amorphous SiO₂ with a surface OH density of 4.1 nm⁻², band of the antisymmetric C-H stretch of CH3 bonded to N (the highest in wavenumber of 3 such; one mode per cell) at the reacting site before the step O-H* + (O)2Hf(NEtMe)2* → (O)3Hf(NEtMe)* + HNEtMe (earlier: Hf(NEtMe)4 binds at O-H and loses NEtMe as HNEtMe, then the grafted group loses NEtMe as HNEtMe to another O-H), 1.5 nm² cell
functional: rev-vdW-DF2
remark: one small patch, and a learned potential made the glass
average length of the stretching bonds: 1.099 Å